First-principles data

## hexachlorobenzene (C6Cl6), biaxially strained by +1% in the (100) plane
HSE06+D3 results
volume: 20.3 Å³ per atom

## Hf3IrAu2Al3 (space group P-62m, hexagonal)
HSE06 results
remark: doubtful: it includes the strain energy of another functional's geometry
energy of formation: -0.84 eV per atom

## Zr4SnSe10 (space group C2/m, monoclinic)
PET-OMat-S (machine-learned potential) results
remark: doubtful: it includes the strain energy of another functional's geometry
energy of formation: -1.12 eV per atom

## TaZnAl2 (space group I4/mmm, tetragonal)
HSE06 results
lowest optical phonon at the zone centre (negative if imaginary): 98.45 cm⁻¹

## HNiOCl (space group Cm, monoclinic), up-up-down magnetic order
PBEsol results
mean distance to the nearest neighbour: 1.564 Å

## Cs2CeI6 (space group P-3m1)
r2SCAN results
volume: 47.9 Å³ per atom

## C6H10Cl4N4Pt (space group P-1, triclinic), external pressure of 2 GPa
r2SCAN+D3(BJ) results
remark: doubtful
hole mass (harmonic mean over directions): 2.902 m_e

## ordered MgS0.6Se0.4 (space group Immm, orthorhombic)
PBEsol results
remark: doubtful
mean electron mass: 0.32 electron masses

## MgZn5S5Se (space group P3m1, trigonal)
SevenNet-l3i5 (machine-learned potential) results
shear modulus (Hill average): 25.71 GPa
Young's modulus (Hill average): 68.15 GPa
elastic constant C11: 106.3 GPa
elastic constant C12: 47.23 GPa
elastic constant C13: 40.75 GPa
elastic constant C33: 114.8 GPa

## Co4Ni3Ag (space group P2/m)
PBEsol results
density of states within about 0.2 eV of the Fermi level: 1.091 states/eV per atom
spin polarisation near the Fermi level: -72.31 %
largest spin moment on one atom: 1.711 μB

## PtPd2Zn6 (space group C2/m, monoclinic)
r2SCAN results
volume: 14.0 Å³ per atom

## MgHg2ZnTe4 (space group R3m)
PBEsol results
volume: 25.8 Å³ per atom

## Y2AlBN4 (space group P-6m2)
HSE06 results
density of states within about 0.2 eV of the Fermi level: 0.379 states/eV per atom

## La2Au3Al4Ge (space group P-4m2, tetragonal), uniaxial strain ∥ [100]: -1%
r2SCAN-L results
density of states within about 0.2 eV of the Fermi level: 0.384 states/eV per atom

## PdSBr (space group C2/m)
rev-vdW-DF2 results
remark: without LO-TO splitting
top optical phonon: 413 cm⁻¹

## Al7PAs2Sb4 (space group R3m)
r2SCAN+D4 results
hole mass (harmonic mean over directions): 0.291 m_e

## CdSb2S4 (space group R-3m, rhombohedral)
rSCAN results
mean electron mass: 0.25 electron masses

## VPtS4 (space group P-3m1, trigonal)
r2SCAN+rVV10 results
energy of formation: -0.77 eV per atom

## VNi3Se4 (space group P-42m, tetragonal)
MS0 results
remark: doubtful: it includes the strain energy of another functional's geometry
energy of formation: -0.29 eV per atom

## FePt3Ni2 (space group P-1, triclinic), C2/m ordered phase
r2SCAN+rVV10 results
net moment: 0.97 μB per atom

## ZrTi2NiSi4 (space group Pm), -2.4% biaxial strain in the (001) plane
PET-OMat-S (machine-learned potential) results
energy relative to the unstrained cell: 10.61 meV/atom
mean in-plane stress, positive in tension: -4.745 GPa

## Re3HfS4Te4 (space group R3m, rhombohedral)
r2SCAN results
density: 8.224 g/cm³
mean distance to the nearest neighbour: 2.502 Å
lattice constant a: 7.045 Å
mean distance from the Hf site to its 3 nearest neighbours: 2.408 Å

## NbRu5Al4 (space group P4/mmm, tetragonal)
r2SCAN results
energy of formation: -0.69 eV per atom

## CuCoPtPd (space group Pmmm, orthorhombic)
PBEsol results
lowest optical phonon at the zone centre (negative if imaginary): 122.7 cm⁻¹